Calculated properties

DFT-r2SCAN predicts that Yb2RhIrO6 (C2/m) has a saturation magnetization of 0.21 T and a spin polarization ratio at the Fermi level of -99 %.
r2SCAN+rVV10 predicts that SrEuAuSb (F-43m) has a saturation magnetization of 0.70 T.
r2SCAN+U gives Li4CrGeO6 (C2) a saturation magnetization of 0.23 T.
DFT-r2SCAN predicts that Fe9Ge (C2/m) has a saturation magnetization of 2.26 T and a spin polarization ratio at the Fermi level of -18 %.
r2SCAN+U predicts that CaAg2CuF6 (P21/c) has a saturation magnetization of 0.085 T.
DFT-r2SCAN predicts that TaV3Mn4 (Pmmm) has a saturation magnetization of 0.16 T and a spin polarization ratio at the Fermi level of 26 %.
DFT-r2SCAN gives Y2Fe15Al2 (R-3m) a saturation magnetization of 1.61 T and a spin polarization ratio at the Fermi level of -41 %.
r2SCAN+U predicts that Li4Cr3Ti3Sn2O16 (Cm) has a saturation magnetization of 0.080 T.
DFT-r2SCAN predicts that La6NiIn2 (P-62m) has a saturation magnetization of 0.036 T and a spin polarization ratio at the Fermi level of 4 %.
r2SCAN+U gives Cs2CrF6 (Fm-3m) a saturation magnetization of 0.13 T.
DFT-r2SCAN predicts that Ti2PdCuGa2 (P-6m2) has a saturation magnetization of 0.22 T and a spin polarization ratio at the Fermi level of -3 %.
DFT-r2SCAN gives Na3TcO4 (P2/c) a saturation magnetization of 0.25 T.